DFT results

monoclinic Sr2BaNbO6 (strontium barium niobium oxide) (space group C2/m) was studied in MACE-MPA-0 (machine-learned potential), where its E_f equals -2.72 eV per atom. Within DFT-LDA, rhombohedral ScAl2SiNO (space group R-3m) is found to have a DOS within ~0.4 eV of EF of 0.483 states/eV per atom. Within r2SCAN meta-GGA, orthorhombic Cs3H2F (space group Cmcm) is found to have a strong-absorption onset (α = 10 μm⁻¹) of 3.993 eV, a reflectivity at 589 nm of 7.289 %, a n at 589 nm of 1.740, a k at 589 nm of 0.000, a n at 193 nm of 1.596 and a k at 193 nm of 0.300. CdHgS2 (space group P4/mmm) was studied in GGA-PBEsol, where its c13 equals 63.07 GPa, its c33 equals 123.8 GPa, its c44 equals 27.79 GPa, its Hill-averaged Poisson ratio equals 0.345, its polycrystalline longitudinal elastic wave velocity vl equals 3.948 km s⁻¹ and its polycrystalline shear wave velocity equals 1.918 km s⁻¹. tetragonal RuIn3 intermetallic (space group P42/mnm) (-0.8% uniaxial strain along [100]) was studied in HSE06 hybrid DFT, where its volume per atom equals 22.2 A^3/atom. Within WC, monoclinic CuSO4 (space group C2/c) (remark: doubtful: it includes the strain energy of another functional's geometry) is found to have an E_f of -1.09 eV per atom. Experimentally, CuSO4 (orthorhombic, Pnma) has a formation enthalpy of -769.9 kJ/mol (298 K). tetragonal NbMo8 intermetallic (space group I4/mmm) (+1% biaxial strain in the (001) plane) was studied in GGA-PBEsol, where its DOS within ~0.2 eV of EF equals 0.568 states/eV per atom, its ΔE vs. the undeformed cell equals 5.038 meV/atom and its mean in-plane stress σ∥ (positive = tensile) equals 5.086 GPa. Within SCAN+rVV10, C14H8ClNO2 (space group P212121) (at 1.5 GPa) (remark: doubtful: the cell isn't fully relaxed) is found to have a theoretical bandgap energy of 1.89 eV.